First-principles data

Q: What does r2SCAN+rVV10 give for C18H12Fe2O7S [P-1, triclinic]?
A: The E_above_hull is 300 meV atom⁻¹, the cohesive energy of the solid is 5.28 eV per atom and the mass per unit volume is 1.87 g/cm^3.

Task: estimate the DFT (r2SCAN) result for GaAuCa [Pnma, orthorhombic].
Answer: computed bandgap 0.00 eV

Task: estimate the DFT (r2SCAN) result for Ti2Pt8Si [Immm].
Answer: ratio of absorption cross-section to particle volume for a small sphere suspended in water at wavelengths of 400 to 700 nm 8.3 μm²/μm³ and ratio of absorption cross-section to particle volume for a small sphere suspended in water at wavelengths of 700 to 1350 nm 2.7 μm²/μm³

Q: What does DFT (r2SCAN) give for TiNi3Te4 [P-43m, cubic]?
A: The computed band-gap energy (incl. SOC) is 0.00 eV.

Q: What does r2SCAN+rVV10 give for AgTeO4 [P2/m]?
A: The me*[010] is 1.3 m_e, the me* at 10° from [101] is 3.1 m_e and the me* at 10° from [10−1] is 14 m_e.

Q: What does DFT (r2SCAN) give for Hf2Ni2Ir [P4/mbm]?
A: The Hf 5d projected DOS at the Fermi level (states/eV per Hf atom) is 1.03, the Ni 3d projected DOS at the Fermi level (states/eV per Ni atom) is 0.51 and the Ir 5d projected DOS at the Fermi level (states/eV per Ir atom) is 0.45.

Task: estimate the hybrid DFT (HSE06) result for ordered Cs0.6Rb0.4I [C2/m, monoclinic].
Answer: computed bandgap 4.94 eV

Q: What does r2SCAN shifted to the HSE06 gap give for K3AgS4C4N4 [P2_1/c, monoclinic]?
A: The direct absorption onset at α = 1 μm⁻¹ is 4.97 eV, the computed E_onset − Eg is 0.13 eV, the direct absorption onset at α = 10 μm⁻¹ is 5.10 eV, the 589 nm absorption coefficient due to k-conserving transitions is 0.00 per μm and the ideal solar cell efficiency for a 0.5 μm thick absorber with direct absorption only is 0.0 %.